Computed values

- R-3m MgCN2(01-12) on Imma Zn2SnO4(101) [spinel (111)]: r2SCAN+rVV10 with HSE06 band edges valence band offset ΔE$_{v}$ (positive if lower in Zn$_{2}$SnO$_{4}$) 1.19 eV, conduction band offset ΔE$_{c}$ (positive if lower in Zn$_{2}$SnO$_{4}$) 3.40 eV
- trigonal BeF$_{2}$ (10$\bar{1}$0) on rhombohedral InGaZnO$_{4}$ (11$\bar{2}$0): r2SCAN+rVV10 with HSE06 band edges valence band offset ΔE$_{v}$ (positive if lower in InGaZnO$_{4}$) -3.73 eV, conduction band offset ΔE$_{c}$ (positive if lower in InGaZnO$_{4}$) 4.35 eV
- cubic NaBr (110) on tetragonal AgInSe$_{2}$ (110): r2SCAN+rVV10 with HSE06 band edges valence band offset ΔE$_{v}$ (positive if lower in AgInSe$_{2}$) -1.96 eV, conduction band offset ΔE$_{c}$ (positive if lower in AgInSe$_{2}$) 2.50 eV
- hexagonal BN (0001) on rhombohedral Bi$_{2}$Te$_{2}$Se (0001): r2SCAN+rVV10 with HSE06 band edges valence band offset ΔE$_{v}$ (positive if lower in Bi$_{2}$Te$_{2}$Se) -1.38 eV, conduction band offset ΔE$_{c}$ (positive if lower in Bi$_{2}$Te$_{2}$Se) 3.84 eV
- rhombohedral Al$_{2}$O$_{3}$ (11$\bar{2}$3) on cubic MnS (100): r2SCAN+rVV10 with HSE06 band edges valence band offset ΔE$_{v}$ (positive if lower in MnS) -3.29 eV, conduction band offset ΔE$_{c}$ (positive if lower in MnS) 2.09 eV
- R-3c Al2O3(01-12) on Pmc21 ScAlN2(110) [wurtzite (10-10)], fit 3: r2SCAN+rVV10 with HSE06 band edges valence band offset ΔE$_{v}$ (positive if lower in ScAlN$_{2}$) -1.90 eV, conduction band offset ΔE$_{c}$ (positive if lower in ScAlN$_{2}$) 2.08 eV
- Immm RbO(011) on I41/a AgTcO4(101): r2SCAN+rVV10 with HSE06 band edges valence band offset ΔE$_{v}$ (positive if lower in AgTcO$_{4}$) 1.43 eV, conduction band offset ΔE$_{c}$ (positive if lower in AgTcO$_{4}$) 2.41 eV
- rock-salt MgO (100) on orthorhombic Zn$_{2}$SnO$_{4}$ (010) [spinel (110)]: r2SCAN+rVV10 with HSE06 band edges valence band offset ΔE$_{v}$ (positive if lower in Zn$_{2}$SnO$_{4}$) -0.660 eV, conduction band offset ΔE$_{c}$ (positive if lower in Zn$_{2}$SnO$_{4}$) 3.22 eV